When a (010) slab of LiZrNbCu in Pmm2, no. 25 (d_slab = 6.5 Å) is calculated with MACE-MPA-0 (machine-learned potential), the E_surf is 1.23 J/m^2. When a (111) slab of β-PbF2 (d_slab = 13.8 Å) is calculated with rSCAN, the calculated direct gap E_g,dir is 4.787 eV. As measured, bulk PbF2 (cubic, Fm-3m) has a band gap of 5.0 eV. When a sulfur-on-fluorine substitution (site 3 of 3) in Ba2HF3 in R3m, no. 160 (substituted fraction x = 1/12) is calculated with PBEsol, the net spin magnetic moment per cell is 1 Bohr magnetons and the maximum local spin moment is 0.325 Bohr magnetons. We ran r2SCAN+D3(BJ) on K2SeS2 in Cmc21, no. 36 and found that its mean electronic dielectric constant ε_∞ is 4.574 and its direction-averaged n(0) is 2.139. When a (010) slab of Ti2N2O in Cc, no. 9 (d_slab = 5.2 Å) is calculated with MACE-MPA-0 (machine-learned potential), the E_surf is 1.33 J/m^2. When a (11-20) slab of Al2O3 in R-3, no. 148 (d_slab = 4.8 Å) is calculated with PBEsol, the E_vac − E_VBM is 7.03 eV. We ran PBE on MgPb4SnS6 in P2/m, no. 10 and found that its E_form is -0.63 eV/atom. When Y4AsPS3 in P-6m2, no. 187 is calculated with optB88-vdW, the maximum phonon frequency at Γ (simulation cell) is 373.2 cm⁻¹ and the energy of mixing ΔE_mix (reference states: Y4P2S3 and Y4As2S3, both in space group P-6m2) is 7.675 meV/atom. We ran r2SCAN on a neutral Si interstitial in Mg2SnSiN4 in I-4 (32-atom cell, from the pure elements) (remark: doubtful: it includes the strain energy of another functional's geometry) and found that its defect formation enthalpy ΔH_f is 5.26 eV. When AuCuSn2 in P-3m1, no. 164 is calculated with SevenNet-l3i5 (machine-learned potential), the V/N is 21.4 A^3/atom. When neutral interstitial arsenic in In4As3P in P-43m, no. 215 (32-atom supercell, referenced to the pure elements) is calculated with MACE-MPA-0+D3(BJ) (machine-learned potential), the defect formation enthalpy ΔH_f is 2.07 eV. We ran PBEsol on a (010) slab of W6C5 in C2/m, no. 12 (d_slab = 13.7 Å) and found that its average nearest-neighbor distance is 2.122 Å, its separation of the film's two opposite outermost atomic planes is 12.25 Å and its smallest interatomic separation is 2.029 Å. When CsLaCdN2 in Cmc21, no. 36 is calculated with PET-MAD-S 1.6 (machine-learned potential), the E_form is -0.43 eV/atom. When Sb substituting for Te in PtSeTe in P3m1 (1 in 9) is calculated with PBEsol, the substitutional energy is -0.13 eV. We ran SevenNet-0 (machine-learned potential) on BaTaSbO6 in P312, no. 149 and found that its frequency of the lowest Γ-point optical mode (negative values denote imaginary frequencies) is 84.69 cm⁻¹. We ran PBEsol on a (110) slab of β-Y2Si2O7 (d_slab = 16.3 Å) and found that its electron affinity is 2.14 eV. We ran r2SCAN on a 2D form of ZrSeTe in P3m1, no. 156 (1L) (remark: doubtful: it includes the strain energy of another functional's geometry) and found that its E_form is -1.29 eV/atom. When a (010) slab of In2GaAl2As5 in Cm, no. 8 (d_slab = 4.1 Å) is calculated with HSE06@PBE, the calculated direct gap E_g,dir is 2.457 eV. When Mg4Se3Te in Cm, no. 8 (-1.5% biaxial strain in the (001) plane ({10-11} of the parent hexagonal lattice)) is calculated with r2SCAN+rVV10, the calculated largest E_g near the Fermi energy is 2.555 eV and the calculated energy gap between occupied and unoccupied states is 2.555 eV. We ran SevenNet-0 (machine-learned potential) on a (110) slab of Li2ClF in P4/mmm, no. 123 (d_slab = 7.1 Å) and found that its E_surf is -0.07 J/m^2. We ran r2SCAN+rVV10 on a neutral iridium monovacancy in SrIrO3 in Cmcm, no. 63 (30-atom supercell) and found that its D(E) averaged from about 0.4 eV below to about 0.4 eV above E_F is 0.659 states/eV per atom. We ran r2SCAN on NaBiSO in I41md, no. 109 and found that its density ρ is 6.086 g/cm3, its average nearest-neighbor distance is 2.406 Å, its lattice parameter a is 5.372 Å, its c-axis lattice parameter is 10.59 Å, its avg. distance from S to its 6 NNs is 2.778 Å and its avg. distance from O to its 6 NNs is 2.592 Å. We ran PBE on Ti3Ni in Pm-3m, no. 221 and found that its E_form is -0.08 eV/atom. When a (11-20) slab of RuNiAl6 in P-6m2, no. 187 (d_slab = 10.4 Å) is calculated with LDA, the average nearest-neighbor distance is 2.431 Å, the separation of the film's two opposite outermost atomic planes is 8.725 Å and the smallest interatomic separation is 2.285 Å. When a neutral molybdenum monovacancy in TiMoRh3Co3 in P4mm, no. 99 (32-atom supercell, referenced to the pure elements) is calculated with PBEsol, the defect formation enthalpy ΔH_f is 3.59 eV. We ran PBEsol on MgMnMo2N4 in P-3m1, no. 164 and found that its lattice parameter a is 2.856 Å, its c-axis lattice parameter is 10.60 Å, its density ρ is 7.257 g/cm3, its average nearest-neighbor distance is 2.093 Å and its smallest interatomic separation is 2.053 Å. When NbWSSe3 in P3m1, no. 156 is calculated with LDA, the D(E) averaged from about 0.4 eV below to about 0.4 eV above E_F is 0.416 states/eV per atom. When a (010) slab of TaVO5 in P21/m, no. 11 (d_slab = 7.5 Å) is calculated with r2SCAN, the average nearest-neighbor distance is 1.759 Å, the separation of the film's two opposite outermost atomic planes is 6.199 Å and the smallest interatomic separation is 1.592 Å. When a (001) slab of face-centered cubic Mg (d_slab = 15.8 Å) is calculated with PBE, the work function φ is 3.62 eV. In the lab, Mg (P63/mmc) shows a work function of 3.68 eV (polycrystal, photoelectric). We ran PBEsol on a (010) slab of MoGeSi in Fdd2, no. 43 (d_slab = 11.0 Å) and found that its E_surf is 1.71 J/m^2. When a silicon-on-aluminum substitution (site 1 of 3) in InAlPAs in P3m1, no. 156 (substituted fraction x = 1/9) is calculated with r2SCAN, the lattice parameter a is 4.092 Å, the c-axis lattice parameter is 20.12 Å, the average distance from the impurity site to the 4 nearest atoms is 2.413 Å and the volume change per atom is 0.217 %. We ran PBEsol on ZrTiNbN3 in P3m1, no. 156 and found that its D(E) averaged from about 0.2 eV below to about 0.2 eV above E_F is 0.395 states/eV per atom.